[r2SCAN with HSE06 band edges] zircon-type HfSiO4, bismuth substitutional on silicon (Bi_Si), best-case growth conditions for incorporation, μ_Bi = -1.72 eV and μ_Si = -7.1 eV with the elemental standard states as zero (remark: not converged with the cell's size; an unsure finite-size correction; not checked against measurements): formation energy with Fermi level at valence band top (charge -4) = 26.96 eV